Formula, Symmetry, System, Theory, Remark, Result
HfZr3O8, I-42m, p-type carriers, HSE06 with spin–orbit coupling, -, thermopower S with 1e+18 carriers/cm³ at 300 K 767 uV/K; thermopower S with 1e+19 carriers/cm³ at 300 K 569 uV/K; thermopower S with 1e+20 carriers/cm³ at 300 K 372 uV/K; thermopower S with 1e+21 carriers/cm³ at 300 K 188 uV/K
SrRh2(SeO3)4, P2/m, p-type carriers, HSE06 with spin–orbit coupling, -, thermopower S with 1e+18 carriers/cm³ at 300 K 687 uV/K; thermopower S with 1e+19 carriers/cm³ at 300 K 489 uV/K; thermopower S with 1e+20 carriers/cm³ at 300 K 293 uV/K; thermopower S with 1e+21 carriers/cm³ at 300 K 107 uV/K
LiNb3O8, Cmcm, electrons, HSE06 with spin–orbit coupling, -, thermopower S with 1e+18 carriers/cm³ at 300 K -561 uV/K; thermopower S with 1e+19 carriers/cm³ at 300 K -363 uV/K; thermopower S with 1e+20 carriers/cm³ at 300 K -176 uV/K; thermopower S with 1e+21 carriers/cm³ at 300 K -41 uV/K
Sc3IrC4, Immm, electron carriers, r2SCAN with spin–orbit coupling, "The undoped crystal's own electrons and holes change the coefficient by 10 μV/K or more up to 10²¹ per cm³ at 300 K, up to 10²¹ at 600 K and up to 10²¹ at 900 K, and the second set's often at heavier doping and lower temperature too. Those values, of which some even have their sign reversed, hang on the overlap, and on giving electrons and holes the same relaxation time. r2SCAN can close a real gap", thermopower S with 1e+18 carriers/cm³ at 300 K 8 uV/K; thermopower S with 1e+19 carriers/cm³ at 300 K 8 uV/K; thermopower S with 1e+20 carriers/cm³ at 300 K 8 uV/K; thermopower S with 1e+21 carriers/cm³ at 300 K 9 uV/K
zinc-blende CdSe, F-43m, electrons, HSE06 with spin–orbit coupling, -, thermopower S with 1e+18 carriers/cm³ at 300 K -218 uV/K; thermopower S with 1e+19 carriers/cm³ at 300 K -73 uV/K
CuPt-ordered GaAlAs2, R3m, electrons, HSE06 with spin–orbit coupling, -, thermopower S with 1e+18 carriers/cm³ at 300 K -208 uV/K; thermopower S with 1e+19 carriers/cm³ at 300 K -75 uV/K; thermopower S with 1e+20 carriers/cm³ at 300 K -83 uV/K
SrBi2O4, C2/m, p-type carriers, r2SCAN with spin–orbit coupling, -, thermopower S with 1e+18 carriers/cm³ at 300 K 687 uV/K; thermopower S with 1e+19 carriers/cm³ at 300 K 489 uV/K; thermopower S with 1e+20 carriers/cm³ at 300 K 293 uV/K; thermopower S with 1e+21 carriers/cm³ at 300 K 116 uV/K
Se2S, P21, electrons, HSE06 with spin–orbit coupling, -, thermopower S with 1e+18 carriers/cm³ at 300 K -527 uV/K; thermopower S with 1e+19 carriers/cm³ at 300 K -340 uV/K; thermopower S with 1e+20 carriers/cm³ at 300 K -197 uV/K; thermopower S with 1e+21 carriers/cm³ at 300 K -82 uV/K
MgCd2ZnO4, Imma, p-type carriers, HSE06 with spin–orbit coupling, -, thermopower S with 1e+18 carriers/cm³ at 300 K 688 uV/K; thermopower S with 1e+19 carriers/cm³ at 300 K 490 uV/K; thermopower S with 1e+20 carriers/cm³ at 300 K 299 uV/K; thermopower S with 1e+21 carriers/cm³ at 300 K 133 uV/K
HfTi2Ni2Pd2As4, Pm, holes, r2SCAN with spin–orbit coupling, "The undoped crystal's own electrons and holes change the coefficient by 10 μV/K or more up to 10²⁰ per cm³ at 300 K, up to 10²¹ at 600 K and up to 10²¹ at 900 K, and the second set's often at heavier doping and lower temperature too. Those values, of which some even have their sign reversed, hang on the overlap, and on giving electrons and holes the same relaxation time. r2SCAN can close a real gap. HSE06 gives these bands no gap", thermopower S with 1e+18 carriers/cm³ at 300 K -6 uV/K; thermopower S with 1e+19 carriers/cm³ at 300 K -4 uV/K; thermopower S with 1e+20 carriers/cm³ at 300 K 13 uV/K; thermopower S with 1e+21 carriers/cm³ at 300 K 50 uV/K
Ca3Zr2O7, Cmcm, electron carriers, r2SCAN with spin–orbit coupling, -, thermopower S with 1e+18 carriers/cm³ at 300 K -499 uV/K; thermopower S with 1e+19 carriers/cm³ at 300 K -303 uV/K; thermopower S with 1e+20 carriers/cm³ at 300 K -123 uV/K; thermopower S with 1e+21 carriers/cm³ at 300 K -32 uV/K
SrAl2O(BO3)2, R-3c, holes, r2SCAN with spin–orbit coupling, "The holes are so heavy that they may hop rather than move in bands, which the calculation assumes", thermopower S with 1e+18 carriers/cm³ at 300 K 801 uV/K; thermopower S with 1e+19 carriers/cm³ at 300 K 602 uV/K; thermopower S with 1e+20 carriers/cm³ at 300 K 404 uV/K; thermopower S with 1e+21 carriers/cm³ at 300 K 209 uV/K